DFT results

Task: estimate the r2SCAN result for Fe₄PtP (P3̄m1).
Answer: volume per atom 12.4 Å^3/atom

Task: estimate the r2SCAN+U+rVV10 result for Cs₃CoO₃I (P1̄).
Answer: volume per atom 28.1 Å^3/atom